Calculated properties

r2SCAN meta-GGA gives the point defect Re_Al in alpha-Al2O3 (net spin 1 μB at charge -3 and 0 μB at charge -4) (remark: one charge is never the lowest (negative U); an unsure charge correction; such values missed their lab check) a reorganization energy in charge state -3, from the optimized geometry of charge state -4 of 1.32 eV, a Huang–Rhys factor S for relaxation in charge state -3 from the geometry of charge state -4 of 35, an effective harmonic phonon energy of the q = -3 potential energy curve in the -3/-4 configuration coordinate diagram of 29 meV, a reorganization energy in charge state -4, from the optimized geometry of charge state -3 of 1.25 eV, a Huang–Rhys factor S for relaxation in charge state -4 from the geometry of charge state -3 of 27 and an effective harmonic phonon energy of the q = -4 potential energy curve in the -3/-4 configuration coordinate diagram of 36 meV. HSE06 hybrid DFT gives Ge_Si–V_Si in 4H-SiC (on the hexagonal site of Si and the hexagonal site of Si, net spin 2 μB at charge 0 and 3 μB at charge -1, in a metastable form at charge 0) (remark: the same atoms are lower as another defect; may be a broken-symmetry spin state; the pair isn't bound at some charges; such values missed their lab check) a reorganization energy in charge state 0, from the optimized geometry of charge state -1 of 0.24 eV, a Huang–Rhys factor S for relaxation in charge state 0 from the geometry of charge state -1 of 3.6, an effective harmonic phonon energy of the q = 0 potential energy curve in the 0/-1 configuration coordinate diagram of 52 meV, a reorganization energy in charge state -1, from the optimized geometry of charge state 0 of 0.24 eV, a Huang–Rhys factor S for relaxation in charge state -1 from the geometry of charge state 0 of 3.6 and an effective harmonic phonon energy of the q = -1 potential energy curve in the 0/-1 configuration coordinate diagram of 52 meV. r2SCAN meta-GGA gives a vacancy of Ge next to interstitial O in diamond-cubic Ge (Fd-3m) (net spin 1 μB at charge -1 and 0 μB at charge -2) (remark: such values missed their lab check) a reorganization energy in charge state -1, from the optimized geometry of charge state -2 of 0.11 eV, a Huang–Rhys factor S for relaxation in charge state -1 from the geometry of charge state -2 of 8.9, an effective harmonic phonon energy of the q = -1 potential energy curve in the -1/-2 configuration coordinate diagram of 12 meV, a reorganization energy in charge state -2, from the optimized geometry of charge state -1 of 0.10 eV, a Huang–Rhys factor S for relaxation in charge state -2 from the geometry of charge state -1 of 9.3 and an effective harmonic phonon energy of the q = -2 potential energy curve in the -1/-2 configuration coordinate diagram of 11 meV. r2SCAN meta-GGA gives S_O–Zr_Si in quartz (SiO2) (P3221) (net spin 1 μB at charge +1 and 0 μB at charge 0) (remark: it has rearranged away from the named sites; such values missed their lab check) a reorganization energy in charge state +1, from the optimized geometry of charge state 0 of 1.35 eV and a reorganization energy in charge state 0, from the optimized geometry of charge state +1 of 1.42 eV. DD-r2SCAN gives the point defect Al_As in B3 AlAs (net spin 0 μB at charge +4 and 1 μB at charge +3) (remark: one charge is never the lowest (negative U); such values missed their lab check) a reorganization energy in charge state +4, from the optimized geometry of charge state +3 of 0.50 eV, a Huang–Rhys factor S for relaxation in charge state +4 from the geometry of charge state +3 of 24, an effective harmonic phonon energy of the q = +4 potential energy curve in the +4/+3 configuration coordinate diagram of 20 meV, a reorganization energy in charge state +3, from the optimized geometry of charge state +4 of 0.47 eV, a Huang–Rhys factor S for relaxation in charge state +3 from the geometry of charge state +4 of 25 and an effective harmonic phonon energy of the q = +3 potential energy curve in the +4/+3 configuration coordinate diagram of 18 meV. HISS gives B_Al–V_N in w-AlN (net spin 0 μB at charge +3 and 1 μB at charge +2) (remark: such values missed their lab check) a reorganization energy in charge state +3, from the optimized geometry of charge state +2 of 1.41 eV, a Huang–Rhys factor S for relaxation in charge state +3 from the geometry of charge state +2 of 36, an effective harmonic phonon energy of the q = +3 potential energy curve in the +3/+2 configuration coordinate diagram of 35 meV, a reorganization energy in charge state +2, from the optimized geometry of charge state +3 of 1.39 eV, a Huang–Rhys factor S for relaxation in charge state +2 from the geometry of charge state +3 of 34 and an effective harmonic phonon energy of the q = +2 potential energy curve in the +3/+2 configuration coordinate diagram of 37 meV. HISS gives Sc_Ga–F_i in wurtzite GaN (P63mc) (net spin 1 μB at charge 0 and 0 μB at charge -1) (remark: one charge is never the lowest (negative U); such values missed their lab check) a reorganization energy in charge state -1, from the optimized geometry of charge state 0 of 2.12 eV. r2SCAN meta-GGA gives N on B's site in BN (F-43m) (net spin 0 μB at charge +2 and 1 μB at charge +1) (remark: such values missed their lab check) a reorganization energy in charge state +2, from the optimized geometry of charge state +1 of 1.17 eV, a Huang–Rhys factor S for relaxation in charge state +2 from the geometry of charge state +1 of 14, an effective harmonic phonon energy of the q = +2 potential energy curve in the +2/+1 configuration coordinate diagram of 77 meV, a reorganization energy in charge state +1, from the optimized geometry of charge state +2 of 2.51 eV, a Huang–Rhys factor S for relaxation in charge state +1 from the geometry of charge state +2 of 29 and an effective harmonic phonon energy of the q = +1 potential energy curve in the +2/+1 configuration coordinate diagram of 85 meV. r2SCAN meta-GGA predicts that the point defect Cu_Si in zinc-blende SiGe (an ordered alloy, net spin 0 μB at charge -1 and 1 μB at charge -2) (remark: the spin is unsure; such values missed their lab check) has a reorganization energy in charge state -1, from the optimized geometry of charge state -2 of 0.05 eV, a Huang–Rhys factor S for relaxation in charge state -1 from the geometry of charge state -2 of 3.5, an effective harmonic phonon energy of the q = -1 potential energy curve in the -1/-2 configuration coordinate diagram of 14 meV, a reorganization energy in charge state -2, from the optimized geometry of charge state -1 of 0.06 eV, a Huang–Rhys factor S for relaxation in charge state -2 from the geometry of charge state -1 of 3.9 and an effective harmonic phonon energy of the q = -2 potential energy curve in the -1/-2 configuration coordinate diagram of 15 meV. HISS predicts that N_Si–C_i in diamond cubic Si (Fd-3m) (net spin 0 μB at charge +1 and 1 μB at charge 0) (remark: such values missed their lab check) has a reorganization energy in charge state +1, from the optimized geometry of charge state 0 of 0.29 eV, a Huang–Rhys factor S for relaxation in charge state +1 from the geometry of charge state 0 of 10, an effective harmonic phonon energy of the q = +1 potential energy curve in the +1/0 configuration coordinate diagram of 29 meV, a reorganization energy in charge state 0, from the optimized geometry of charge state +1 of 0.19 eV, a Huang–Rhys factor S for relaxation in charge state 0 from the geometry of charge state +1 of 5.9 and an effective harmonic phonon energy of the q = 0 potential energy curve in the +1/0 configuration coordinate diagram of 32 meV. DD-r2SCAN gives N_O–V_In in bixbyite In2O3 (on the In site with 6 O neighbours at a mean 2.19 Å, net spin 0 μB at charge +2 and 1 μB at charge +1) (remark: it has rearranged away from the named sites; one charge is never the lowest (negative U); such values missed their lab check) a reorganization energy in charge state +2, from the optimized geometry of charge state +1 of 1.60 eV, a Huang–Rhys factor S for relaxation in charge state +2 from the geometry of charge state +1 of 42, an effective harmonic phonon energy of the q = +2 potential energy curve in the +2/+1 configuration coordinate diagram of 35 meV and an effective harmonic phonon energy of the q = +1 potential energy curve in the +2/+1 configuration coordinate diagram of 38 meV. r2SCAN meta-GGA gives the point defect Ti_Y in cubic Y2O3 (Ia-3) (on the Y site with 6 O neighbours at a mean 2.28 Å, net spin 0 μB at charge +1 and 1 μB at charge 0) (remark: such values missed their lab check) a reorganization energy in charge state +1, from the optimized geometry of charge state 0 of 1.13 eV, a Huang–Rhys factor S for relaxation in charge state +1 from the geometry of charge state 0 of 19, an effective harmonic phonon energy of the q = +1 potential energy curve in the +1/0 configuration coordinate diagram of 57 meV, a reorganization energy in charge state 0, from the optimized geometry of charge state +1 of 1.10 eV, a Huang–Rhys factor S for relaxation in charge state 0 from the geometry of charge state +1 of 19 and an effective harmonic phonon energy of the q = 0 potential energy curve in the +1/0 configuration coordinate diagram of 53 meV.